DFT-r2SCAN gives an O atom (bonded to 2 In and 2 Zn; 2.83 Å from the defect) at interstitial H (charge +1; as a hydroxyl; nearest metals Zn at 2.3 Å, Ga at 2.4 Å, In at 2.5 Å, In at 2.8 Å and Zn at 3.0 Å) in non-crystalline InGaZnO4 formed by cooling at 3 kelvin per picosecond (remark: not checked against measurements; a learned potential made the glass; includes a lasting rearrangement of the glass; without the cell's charged background, about 0.2 eV higher per unit of positive charge; with the core hole its sign may differ) an initial-state O 1s binding energy relative to the average for oxygen in the defect-free film of 0.03 eV and an initial-state O 1s core-level binding energy shift relative to the same atom in the defect-free structure of -0.03 eV.